Computed values

Within r2SCAN with HSE06 band edges, V_Zn in Zn2HgS3 (space group Fdd2, #43) (Wyck. 8a, frac. coords. 0 0 0.5) (remark: further charges may be stable) is found to have a transition level ε(+4/+2) measured from the VBM of 0.02 eV, a transition level ε(+4/+2) measured down from the CBM of 2.09 eV, a transition level ε(+2/0) measured from the VBM of 0.49 eV, a transition level ε(+2/0) measured down from the CBM of 1.61 eV, a transition level ε(0/-2) measured from the VBM of 0.73 eV and a transition level ε(0/-2) measured down from the CBM of 1.37 eV.

H_i in B8 BaO was studied in r2SCAN with HSE06 band edges (remark: further charges may be stable), where its transition level ε(+1/-1) measured from the VBM equals 2.75 eV and its transition level ε(+1/-1) measured down from the CBM equals 1.06 eV.

Within PBE0, N_B-N_B in h-BN (remark: the host may rearrange around N_B–N_B(-1)) is found to have an acceptor ionization energy (0/-1) of 5.07 eV.

Within r2SCAN+rVV10 with HSE06 band edges, Hf_i in Hf2TeS6 (space group C2/m, #12) (remark: further charges may be stable) is found to have a transition level ε(+4/+3) measured from the VBM of 1.64 eV, a transition level ε(+4/+3) measured down from the CBM of 0.11 eV, a transition level ε(+3/+2) measured from the VBM of 1.69 eV, a transition level ε(+3/+2) measured down from the CBM of 0.06 eV, a transition level ε(+2/+1) measured from the VBM of 1.73 eV and a transition level ε(+2/+1) measured down from the CBM of 0.03 eV.

Within DFT-HSE06, Dy_Zr in ZrHf3O8 (space group P-1, #2) (remark: 4f levels left out) is found to have a transition level ε(+1/-1) measured from the VBM of 0.79 eV and a transition level ε(+1/-1) measured down from the CBM of 4.72 eV.

Cl on S's site in Li3BS3 (space group Pnma) (site 8d at 0.08 0.59 0.24) was studied in DFT-HSE06, where its transition level ε(+1/0) measured from the VBM equals 3.08 eV, its donor ionization energy (+1/0) equals 1.05 eV, its acceptor ionization energy (0/-1) equals 3.18 eV and its transition level ε(0/-1) measured down from the CBM equals 0.95 eV.

Within r2SCAN+rVV10 with HSE06 band edges, V_O in Rb2OHBr (space group P2_1/m, #11) (remark: further charges may be stable) is found to have a transition level ε(+2/0) measured from the VBM of 1.57 eV and a transition level ε(+2/0) measured down from the CBM of 3.48 eV.

Na_Pr in PrNaTe2 (space group Fd-3m, #227) was studied in r2SCAN+rVV10 with HSE06 band edges (remark: further charges may be stable; 4f levels left out), where its transition level ε(-1/-2) measured from the VBM equals 0.35 eV and its transition level ε(-1/-2) measured down from the CBM equals 1.27 eV.